SevenNet-0 (machine-learned potential) predicts that AgAuInPt (P4<sub>2</sub>/mmc, No. 131) has a formation energy of -0.22 eV/atom.
DFT (r2SCAN) gives CsAgAlF6 (C2) (remark: without LO-TO splitting) a highest zone-center phonon frequency of 616 cm-1.